Calculated properties

formula	system	functional	remark	binding energy (positive if bound) relative to 2 separate atoms of interstitial H 3.9 Å into the amorphous SiO2 (Fermi level at mid-gap of GaN) [eV]
an O vacancy with added 2 H near the interface of SiO2 on the polar faces of GaN	2.5 Å into the amorphous SiO2 from interface 1, the Ga face, (0001), of GaN against SiO2	r²SCAN	one site in one model; the defect moves or rebonds away from this site; not checked against measurements	-1.26